Computed values

gas-phase ion-pair formation e⁻ + n-Si4H10 → SiH3SiH2SiH2SiH2⁺ (rearranged) + H⁻ + e⁻, parent molecule: tetrasilane; CCSD(T)//ωB97X-D3(BJ) (remark: not checked against measurements); thermochemical reaction threshold ΔE(0 K) 9.50 eV
gas-phase dissociative ionization e⁻ + Sn(CH2tBu)Cl3 → SnCl3 + CH2tBu⁺ (rearranged) + 2 e⁻; PBE0-D3(BJ)//ωB97X-D3(BJ) (remark: not checked against measurements); thermochemical reaction threshold ΔE(0 K) 9.19 eV
layered hexagonal ZnO alloyed with Mg (33.3% of the cation sublattice), flat layers imposed, epitaxial constraint: wurtzite-phase (0001), biaxial strain 0%, single quasirandom configuration, Zn32Mg16O48; r2SCAN (remark: the same calculation in HSE06 missed its lab check); calculated band gap (counting any defect levels) 2.4 eV
S1 Zn1 (No. 216), decohesion between adjacent (111) planes, fracture surfaces ending in Zn and S layers respectively, originally 2.34 Å apart; r2SCAN (remark: may depend on the slab's thickness); unrelaxed W_sep at large separation 3.253 J/m2
amorphous carbon-doped silicon oxide (SiCOH) with a methyl/Si molar ratio of two thirds (represented by Si27C18O45H54), reaction Si-O + HCl → Si-Cl + H-O of one molecule with one Si-O bond, precursor state, intact molecule beside a representative 1.62 Å bond in a 145° Si–O–Si bridge, target Si bound to 4 O, departing O to 2 Si; r2SCAN+rVV10 (remark: the glass is a bond-switching model); internuclear distance r between the attacked silicon and the leaving oxygen 1.61 Å; distance between the attacked Si and the Cl of the molecule 4.02 Å; Cl(molecule)–H(transferred) distance 1.30 Å; distance between the leaving-group oxygen and the transferring hydrogen 3.60 Å
electron-impact dissociative attachment of C2HF5 gas forming C2F5 and H⁻, parent molecule: pentafluoroethane; CCSD(T)//ωB97X-D3(BJ) (remark: not checked against measurements); thermochemical reaction threshold ΔE(0 K) 3.69 eV
splitting of chemisorbed HCN into adsorbed CN and a hydrogen adatom on Si-terminated NiSi2(111); harmonic transition-state theory on rev-vdW-DF2 (remark: this method missed its lab check on barriers); log₁₀ of the forward rate constant kf (s⁻¹) at 200 °C 6.5; log₁₀ of the forward rate constant kf (s⁻¹) at 300 °C 7.8; log₁₀ of the forward rate constant kf (s⁻¹) at 400 °C 8.7; log10(k_rev/s⁻¹) at 300 °C, per site at unit coverages 4.9; log10 of the fraction of gas-phase collisions with the surface that lead to reaction at 300 °C -2.1
a-Ga2O3, Ga atom (neighbours O at 1.87, 1.91, 1.91 and 2.00 Å; H at 1.74 Å; nearest metal Ga at 2.86 Å; 1.74 Å from the defect) at an O vacancy holding one H (charge +1; as H on metal; the missing O was bonded to 3 Ga; nearest metals Ga at 1.8 Å, Ga at 1.9 Å, Ga at 2.4 Å, Ga at 3.3 Å and Ga at 3.6 Å); HSE06 on r2SCAN geometries (remark: such values missed their lab check; a learned potential made the glass; the sign means little, as η is near 1); ⁷¹Ga quadrupolar coupling constant C_Q 17.4 MHz; EFG asymmetry parameter η 0.90
one Kr atom on free-standing monolayer h-BN with a ten-atom hole (two fused rings) whose 8 rim atoms each carry one H, the relaxed defect's two sides differ, and one is called the upper; rev-vdW-DF2 on r2SCAN+rVV10 geometries (remark: r2SCAN+rVV10 missed its lab check on the few such cases measured); adsorption energy (in its physisorption well on the upper side, negative if bound) -0.122 eV; adsorption energy (in its physisorption well on the way out below, negative if bound) -0.140 eV
ordered In0.75Al0.25As (No. 215), Na_In, ordered phase of the alloy; HSE06; highest stable charge q 0.00 e; lower end of the stable charge-state range -2 e
half-Heusler MgPdSb (F-43m); RPBE + Boltzmann transport with electron-phonon scattering (remark: the same calculation in r2SCAN missed its lab check); phonon-limited electrical resistivity at 295 K 12.3 μΩ·cm; λ_mfp at 295 K, from ρλ/ρe-ph 9.69 nm
bare Ir(111), ordered monolayer of the thiol C4H10S (R-SH → RS* + ½ H2, R = butyl), 3.93 molecules per nm², 1 per cell; BEEF-vdW on rev-vdW-DF2 geometries (remark: not checked against measurements); surface work function prior to functionalisation 5.72 eV
Al1 Rh1 (No. 221), Cl_i, 1 bar Cl2 atmosphere, in the absence of compound formation; r2SCAN (remark: not checked against measurements; the small cell strains the interstitial, raising its energy); log10 of the chlorine solubility (atoms per host atom) at 100 °C -102.1; log10 of the chlorine solubility (atoms per host atom) at 400 °C -58.5; log10 of the chlorine solubility (atoms per host atom) at 800 °C -38.2
free-standing α-Al2O3(0001) slab (corundum, R-3c) with 8 cation layers, Miller indices referred to a 4.8 × 4.8 × 13.0 Å cell, 1 H2O adsorbed per 20 Å² surface cell on each side; r2SCAN+rVV10 (remark: not checked against measurements); average net cation charge from Bader analysis in cation layer 1 from the surface, mean of both surfaces 2.50 e; average net cation charge from Bader analysis in cation layer 2 from the surface, mean of both surfaces 2.52 e; average net cation charge from Bader analysis in cation layer 3 from the surface, mean of both surfaces 2.52 e; average net cation charge from Bader analysis in cation layer 4 from the surface, mean of both surfaces 2.52 e
amorphous InGaZnO4 with 6.9 OH per nm², reaction O-H* + SiCl4 → O-SiCl3* + HCl (first ligand exchange), 1.16 nm² cell; r2SCAN+rVV10 (remark: one patch of a glass that a learned potential made; charges from the smooth valence density); net charge on the reacting O atom from Bader analysis of the transition state -1.48 e; net charge on the reacting H atom from Bader analysis of the transition state 0.68 e; net charge on the reacting Si atom from Bader analysis of the transition state 2.94 e; net charge on the reacting Cl atom from Bader analysis of the transition state -0.70 e
H-covered Si(001)-2×1, strained by −1.5% in its plane, reaction SiH4(g) + H* → SiH3* + H2(g) (exchange with a surface group; the molecule's Si atom gives one of its own H atoms to the leaving group, and takes the surface's) at a surface Si atom, 2.29 nm² cell; HSE06-D3(BJ)//r2SCAN+rVV10 (remark: not checked against measurements); energy of adsorption before reaction, with negative values for bound states -0.28 eV; energy of reaction between isolated reactants and isolated products -0.28 eV; ΔE_rxn from the separated reactants to the adsorbed products, prior to desorption -0.33 eV; energy required to desorb the gaseous product 0.05 eV